Within r²SCAN with a full core hole, an O atom (neighbours Ga at 1.82 Å (which has 4 O), Ga at 1.86 Å (5 O), Zn at 2.07 Å (5 O)) in amorphous InGaZnO4 of low density (5.53 g/cm³) (defect-free, quenched sample 2, 1 eV broadening, energy scale calibrated to ZnO's measured peak) (remark: not checked against measurements; a learned potential made the glass) is found to have a peak cross-section of the O K-edge absorption (1st of 2 peaks) of 1.16 Mb and a peak cross-section of the O K-edge absorption (2nd of 2 peaks) of 0.48 Mb.